Relaxed structures from a DFT study of one Nb atom on free-standing monolayer 1H-WSe2 with a vacancy of one W and three of its Se neighbours (cut from the upper face)

They can include metastable forms and reference structures, such as a clean host or a free molecule. Learned potentials proposed many of the starting structures, and made any amorphous part.

A slab (NbSe51W26, net moment 1 μB), relaxed in r2SCAN+rVV10:
78
Lattice="14.8463 8.5715 0 -14.8463 8.5715 0 0 0 17" pbc="T T F"
Se 11.401 10.537 6.555
Se -1.68 4.744 6.804
Se -5.059 4.806 6.827
Se 9.908 7.641 6.836
Se 13.165 7.636 6.806
Se 8.155 10.516 6.839
Se -0.041 1.845 6.935
Se 1.633 4.718 6.923
Se -3.361 7.645 6.895
Se -0.038 7.586 6.941
Se 6.56 7.627 6.931
Se -6.706 7.653 6.94
Se -4.999 10.5 6.942
Se -1.683 10.495 6.925
Se 1.607 10.472 6.947
Se 4.875 10.501 6.945
Se -3.304 13.344 6.893
Se 0.048 13.394 6.917
Se 6.483 13.377 6.947
Se 4.897 4.745 6.97
Se 8.229 4.787 6.953
Se -10.091 7.641 7.01
Se 3.26 7.604 6.958
Se -11.637 10.385 6.979
Se -8.314 10.493 6.973
Se 3.197 13.431 6.984
W -1.956 2.759 8.365
W 11.558 8.854 8.36
W 9.911 11.412 8.392
W -3.345 5.673 8.491
W 8.284 8.615 8.521
W -1.62 14.323 8.499
W 1.596 2.834 8.572
W 4.88 2.842 8.645
W -0.059 5.618 8.564
W -6.669 5.723 8.572
W 3.242 5.697 8.629
W 6.572 5.734 8.61
W 9.933 5.781 8.566
W -8.341 8.59 8.635
W -5.008 8.576 8.588
W -1.706 8.563 8.574
W 1.602 8.557 8.612
W 4.917 8.584 8.606
W -0.036 11.448 8.596
W -6.634 11.453 8.619
W -3.327 11.457 8.59
W 3.232 11.451 8.621
W 6.554 11.453 8.581
Nb -0.077 17.026 8.579
W -11.764 8.506 8.709
W 4.852 14.314 8.656
W 1.599 14.421 8.679
Se -1.778 4.553 10.138
Se -4.95 4.675 10.142
Se 10.078 7.802 10.136
Se -0.076 7.55 10.231
Se -3.35 7.556 10.208
Se 6.64 7.673 10.232
Se -1.692 10.472 10.247
Se 8.333 10.506 10.16
Se -3.259 13.436 10.216
Se -1.522 1.057 10.254
Se 3.177 1.887 10.296
Se 1.548 4.696 10.266
Se 4.918 4.774 10.284
Se 8.272 4.828 10.252
Se -6.649 7.613 10.259
Se 3.261 7.62 10.277
Se -10.012 7.656 10.319
Se -8.289 10.496 10.294
Se -4.972 10.489 10.261
Se 1.587 10.474 10.271
Se 4.92 10.493 10.264
Se 6.557 13.34 10.268
Se -0.061 13.393 10.256
Se 3.197 13.353 10.312
Se 1.457 16.219 10.445

A slab (NbSe51W26, net moment 3 μB), relaxed in r2SCAN+rVV10:
78
Lattice="14.8463 8.5715 0 -14.8463 8.5715 0 0 0 17" pbc="T T F"
Se -1.665 4.858 6.701
Se 9.792 7.559 6.701
Se 0.023 1.818 6.787
Se 1.657 4.744 6.815
Se 0.001 7.664 6.848
Se 11.559 10.452 6.785
Se -6.652 13.284 6.848
Se -3.295 13.31 6.815
Se -1.578 16.189 6.787
Se -4.966 4.713 6.901
Se 4.91 4.717 6.869
Se -9.95 7.578 6.92
Se -6.621 7.584 6.919
Se -3.326 7.636 6.867
Se 3.288 7.618 6.877
Se 6.555 7.608 6.867
Se -11.62 10.357 6.886
Se -8.293 10.431 6.899
Se -4.968 10.461 6.877
Se -1.645 10.507 6.869
Se 1.652 10.512 6.899
Se 4.953 10.487 6.919
Se 8.267 10.489 6.901
Se 0.052 13.43 6.886
Se 3.293 13.373 6.92
Se 6.577 13.329 6.964
W -1.549 2.983 8.343
W 11.474 8.396 8.343
W 1.547 2.854 8.449
W -1.714 14.35 8.449
W 4.888 2.824 8.547
W -3.281 5.698 8.501
W -0.021 5.705 8.458
W 3.267 5.689 8.527
W 6.564 5.691 8.521
W 9.88 5.711 8.458
W 8.257 8.538 8.501
W -1.662 8.587 8.521
W 1.644 8.583 8.539
W -6.626 11.402 8.539
W -3.308 11.443 8.527
W 9.996 11.354 8.524
W -0.017 11.472 8.547
W -6.582 5.686 8.596
W -11.531 8.525 8.629
W -8.279 8.537 8.578
W -4.961 8.569 8.556
W 4.93 8.558 8.556
W 3.299 11.447 8.578
W 6.616 11.403 8.596
W 1.683 14.269 8.629
W 4.904 14.295 8.624
Nb 14.06 9.009 8.803
Se 1.306 16.372 9.803
Se -1.611 4.716 10.138
Se 9.941 7.582 10.138
Se 12.006 10.194 10.087
Se 3.143 1.921 10.193
Se -4.87 4.685 10.203
Se 1.556 4.706 10.155
Se 4.915 4.74 10.197
Se 8.244 4.761 10.163
Se -6.59 7.607 10.241
Se -3.29 7.597 10.188
Se -0.016 7.597 10.163
Se 3.269 7.591 10.207
Se 6.607 7.596 10.188
Se 4.948 10.449 10.241
Se 8.34 10.421 10.203
Se -8.291 10.474 10.214
Se -4.954 10.491 10.207
Se -1.663 10.491 10.197
Se 1.615 10.488 10.214
Se -3.312 13.416 10.155
Se -0.108 13.435 10.193
Se -9.925 7.641 10.299
Se 3.252 13.32 10.299
Se 6.605 13.312 10.262

A slab (NbSe51W26, net moment 5 μB), relaxed in r2SCAN+rVV10:
78
Lattice="14.8463 8.5715 0 -14.8463 8.5715 0 0 0 17" pbc="T T F"
Se 0.09 1.849 6.677
Se -1.54 16.169 6.677
Se -3.243 1.891 6.834
Se -1.632 4.756 6.839
Se 9.928 7.636 6.839
Se 1.697 4.738 6.866
Se 4.963 4.75 6.924
Se -3.293 7.614 6.932
Se 0.027 7.638 6.909
Se 3.329 7.638 6.937
Se 6.623 7.645 6.932
Se -11.577 10.403 6.942
Se -8.252 10.463 6.947
Se -4.933 10.47 6.937
Se -1.615 10.499 6.924
Se 1.676 10.515 6.947
Se -6.585 13.329 6.909
Se -3.238 13.333 6.865
Se 0.066 13.426 6.941
Se -4.945 4.744 6.956
Se -8.271 4.795 7.008
Se -10.006 7.632 7.006
Se -6.619 7.613 6.975
Se 4.96 10.526 6.975
Se 8.283 10.511 6.956
Se 3.25 13.45 7.006
Nb -0.066 0.057 8.437
W -1.485 2.79 8.41
W 11.705 8.491 8.41
W 1.557 2.82 8.488
W 0.026 5.676 8.523
W -4.886 14.312 8.523
W -1.647 14.413 8.488
W -4.848 2.819 8.588
W 4.939 2.852 8.598
W -6.577 5.712 8.644
W -3.257 5.681 8.577
W 3.309 5.703 8.577
W 6.621 5.724 8.579
W -8.279 8.581 8.635
W -4.934 8.568 8.61
W -1.63 8.576 8.578
W 1.669 8.585 8.594
W 4.976 8.59 8.61
W 8.315 8.581 8.577
W -6.584 11.434 8.594
W 6.627 11.44 8.644
W -3.267 11.455 8.576
W 0.016 11.469 8.598
W 3.292 11.48 8.635
W -9.94 5.758 8.677
W -11.69 8.552 8.674
W 1.612 14.449 8.674
Se -2.955 1.725 10.146
Se 3.185 1.934 10.232
Se -1.563 4.63 10.168
Se 1.612 4.685 10.199
Se 4.963 4.768 10.248
Se 8.309 4.798 10.22
Se -3.259 7.591 10.249
Se 0.016 7.577 10.22
Se 6.66 7.627 10.249
Se 10.072 7.639 10.168
Se -1.631 10.49 10.248
Se -3.235 13.434 10.198
Se -0.066 13.447 10.232
Se -4.872 4.716 10.266
Se -8.239 4.776 10.313
Se -6.591 7.633 10.29
Se 3.311 7.609 10.255
Se -9.975 7.687 10.319
Se -13.429 7.772 10.323
Se -8.251 10.503 10.272
Se -4.917 10.5 10.255
Se 1.642 10.495 10.272
Se 4.957 10.492 10.29
Se 8.343 10.461 10.266
Se 3.218 13.395 10.319

A slab (NbSe51W26, net moment 1 μB), relaxed in r2SCAN+rVV10:
78
Lattice="14.8463 8.5715 0 -14.8463 8.5715 0 0 0 17" pbc="T T F"
Se 4.869 4.718 6.735
Se 8.236 4.779 6.688
Se -3.314 7.612 6.746
Se 6.589 7.636 6.711
Se 9.973 7.69 6.683
Se 13.428 7.777 6.675
Se -8.346 10.464 6.735
Se -4.959 10.495 6.711
Se -1.645 10.498 6.729
Se 4.915 10.503 6.747
Se 8.248 10.505 6.729
Se -3.22 13.398 6.683
Se -3.187 1.936 6.769
Se 1.56 4.632 6.834
Se -1.614 4.687 6.802
Se -8.312 4.801 6.781
Se -4.965 4.77 6.753
Se -10.075 7.642 6.834
Se -6.662 7.63 6.752
Se -0.018 7.58 6.781
Se 3.256 7.594 6.752
Se 1.629 10.493 6.753
Se 3.232 13.437 6.803
Se 0.064 13.45 6.769
Se 2.95 1.727 6.856
W 9.937 5.761 8.324
W 11.69 8.554 8.327
W -1.614 14.454 8.327
W 4.845 2.821 8.414
W -4.941 2.854 8.403
W -6.623 5.727 8.423
W -3.311 5.705 8.425
W 3.254 5.683 8.424
W 6.574 5.715 8.357
W -8.318 8.583 8.424
W -4.979 8.593 8.391
W -1.672 8.588 8.407
W 1.628 8.579 8.423
W 4.932 8.57 8.391
W 8.277 8.584 8.366
W -6.63 11.443 8.357
W 6.581 11.436 8.407
W -3.294 11.482 8.366
W -0.019 11.472 8.403
W 3.265 11.458 8.425
W -1.56 2.823 8.513
W -0.028 5.679 8.478
W 4.884 14.314 8.479
W 1.645 14.416 8.514
Nb 0.063 0.059 8.563
W 1.482 2.793 8.592
W -11.707 8.494 8.592
Se 4.942 4.746 10.045
Se 8.269 4.798 9.993
Se 6.617 7.616 10.026
Se 10.005 7.635 9.995
Se -8.285 10.514 10.045
Se -4.963 10.53 10.026
Se -3.252 13.454 9.995
Se -1.699 4.741 10.136
Se -4.965 4.752 10.077
Se -6.625 7.648 10.069
Se -3.332 7.641 10.064
Se -0.03 7.641 10.092
Se 3.29 7.616 10.069
Se 11.575 10.405 10.059
Se -1.679 10.518 10.054
Se 1.612 10.502 10.077
Se 4.931 10.472 10.064
Se 8.249 10.465 10.054
Se 3.236 13.336 10.136
Se 6.583 13.332 10.092
Se -0.069 13.429 10.059
Se 3.24 1.894 10.168
Se 1.629 4.76 10.162
Se -9.93 7.638 10.163
Se -0.092 1.851 10.324
Se 1.537 16.172 10.325

A slab (NbSe51W26, net moment 3 μB), relaxed in r2SCAN+rVV10:
78
Lattice="14.8463 8.5715 0 -14.8463 8.5715 0 0 0 17" pbc="T T F"
Se 0.065 1.842 6.674
Se -1.563 16.165 6.674
Se -3.268 1.887 6.828
Se -1.657 4.753 6.833
Se 9.902 7.63 6.833
Se 1.671 4.733 6.86
Se 4.937 4.745 6.92
Se -3.319 7.609 6.927
Se 0.001 7.635 6.904
Se 3.304 7.634 6.932
Se 6.597 7.641 6.927
Se -11.604 10.397 6.938
Se -8.278 10.457 6.943
Se -4.96 10.465 6.932
Se -1.641 10.495 6.92
Se 1.651 10.512 6.943
Se -6.611 13.324 6.904
Se -3.264 13.329 6.86
Se 0.04 13.422 6.938
Se -4.97 4.739 6.951
Se -8.297 4.79 7.004
Se -10.034 7.628 7.003
Se -6.646 7.608 6.971
Se 4.934 10.523 6.971
Se 8.257 10.506 6.951
Se 3.223 13.447 7.003
Nb -0.092 0.052 8.439
W -1.51 2.787 8.404
W 11.678 8.486 8.404
W 1.532 2.816 8.484
W 0 5.672 8.518
W 9.934 5.735 8.518
W -1.673 14.408 8.483
W -4.872 2.813 8.582
W 4.913 2.847 8.594
W -6.603 5.708 8.639
W -3.281 5.676 8.572
W 3.283 5.698 8.572
W 6.594 5.72 8.574
W -8.305 8.577 8.631
W -4.96 8.563 8.606
W -1.656 8.572 8.574
W 1.644 8.582 8.59
W 4.95 8.586 8.606
W 8.29 8.575 8.572
W -6.61 11.429 8.59
W 6.602 11.436 8.639
W -3.293 11.451 8.572
W -0.009 11.464 8.594
W 3.266 11.476 8.631
W -9.966 5.753 8.673
W -11.72 8.546 8.671
W 1.585 14.448 8.671
Se -2.976 1.718 10.14
Se 3.159 1.929 10.228
Se -1.588 4.625 10.162
Se 1.585 4.681 10.194
Se 4.936 4.763 10.243
Se 8.283 4.794 10.215
Se -3.285 7.586 10.244
Se -0.01 7.573 10.215
Se 3.285 7.604 10.25
Se 6.634 7.623 10.244
Se 10.046 7.634 10.162
Se -4.943 10.495 10.25
Se -1.657 10.486 10.243
Se -3.261 13.429 10.194
Se -0.092 13.443 10.228
Se -4.897 4.711 10.261
Se -8.264 4.771 10.309
Se -6.617 7.628 10.285
Se -10.002 7.683 10.314
Se -13.455 7.768 10.326
Se -8.277 10.498 10.268
Se 1.616 10.49 10.268
Se 4.931 10.488 10.285
Se 8.318 10.456 10.261
Se 3.192 13.391 10.314

A slab (NbSe51W26, net moment 3 μB), relaxed in r2SCAN+rVV10:
78
Lattice="14.8463 8.5715 0 -14.8463 8.5715 0 0 0 17" pbc="T T F"
Se -0.001 1.901 6.668
Se -13.205 7.625 6.661
Se 13.204 7.626 6.659
Se 3.274 1.889 6.907
Se -1.659 4.76 6.921
Se 1.658 4.758 6.922
Se -9.895 7.634 6.925
Se 9.891 7.634 6.925
Se 11.569 10.459 6.904
Se -3.296 13.323 6.922
Se 3.295 13.324 6.921
Se -0.002 13.363 6.894
Se -4.937 4.743 7.016
Se 4.932 4.743 7.015
Se -6.59 7.612 7.022
Se -3.299 7.625 7.025
Se -0.002 7.648 7.003
Se 3.298 7.627 7.024
Se 6.588 7.611 7.022
Se -8.278 10.473 7.013
Se -4.96 10.478 7.023
Se -1.634 10.499 7.016
Se 1.632 10.497 7.016
Se 4.956 10.478 7.024
Se 8.277 10.475 7.014
Se -6.623 13.317 6.998
Se 6.62 13.316 7
Nb -0.001 0 8.333
W -1.511 2.778 8.476
W 1.506 2.778 8.479
W -11.697 8.482 8.482
W 11.696 8.482 8.479
W -1.652 14.455 8.469
W 1.65 14.452 8.468
W -9.926 5.738 8.599
W 0 5.679 8.601
W 9.924 5.736 8.598
W -4.879 2.82 8.656
W 4.881 2.821 8.656
W -6.593 5.698 8.68
W -3.272 5.683 8.658
W 3.27 5.686 8.657
W 6.588 5.696 8.679
W -8.277 8.563 8.657
W -4.949 8.577 8.693
W -1.647 8.59 8.681
W 1.643 8.587 8.681
W 4.949 8.576 8.693
W 8.273 8.565 8.657
W -6.625 11.423 8.68
W 6.622 11.421 8.682
W -3.286 11.458 8.657
W 0 11.52 8.653
W 3.282 11.461 8.657
Se 3.013 1.738 10.202
Se -1.578 4.614 10.243
Se 1.577 4.615 10.244
Se -10.056 7.635 10.241
Se 10.053 7.635 10.238
Se 11.835 10.306 10.201
Se -3.209 13.466 10.234
Se 3.207 13.468 10.235
Se -0.002 13.682 10.196
Se -4.905 4.72 10.332
Se 4.902 4.72 10.332
Se -6.624 7.613 10.341
Se -3.283 7.594 10.34
Se -0.002 7.577 10.314
Se 3.282 7.596 10.34
Se 6.622 7.611 10.341
Se -8.313 10.458 10.333
Se -4.94 10.508 10.34
Se -1.629 10.54 10.331
Se 1.628 10.538 10.33
Se 4.936 10.508 10.34
Se 8.313 10.459 10.333
Se -6.559 13.354 10.312
Se 6.557 13.353 10.313
